Calculated properties

C9H14Cl4 [P-1] / r²SCAN+rVV10 / n(C 2p) per atom summed over filled states: 3.1 / n(H 1s) per atom summed over filled states: 0.7 / occupied H 1s band center relative to the valence band maximum: -3.80 eV / n(Cl 3p) per atom summed over filled states: 5.1 / occupied Cl 3p band center relative to the valence band maximum: -1.87 eV
NaCuAsO4 [P21/c] / r²SCAN+U / n(O 2p) per atom summed over filled states: 5.1 / occupied O 2p band center relative to the valence band maximum: -2.49 eV
PtAlCrO6 [P42nm] / r2SCAN / n(O 2p) per atom summed over filled states: 4.9 / oxygen 2p band centre (filled states only, Fermi level at zero): -3.91 eV
RbAcS2 [R-3m] / r²SCAN+rVV10 / n(Rb 4p) per atom summed over filled states: 6.0 / occupied Rb 4p band center relative to the valence band maximum: -9.62 eV / n(Ac 6d) per atom summed over filled states: 1.7 / n(Ac 5f) per atom summed over filled states: 0.5 / occupied Ac 5f band center relative to the valence band maximum: -1.68 eV / n(S 3p) per atom summed over filled states: 4.9